Calculated properties

We ran MACE-MPA-0 (machine-learned potential) on SnZrCa2O6 (Pmm2, no. 25) and found that its volume per atom is 14.3 Å^3/atom.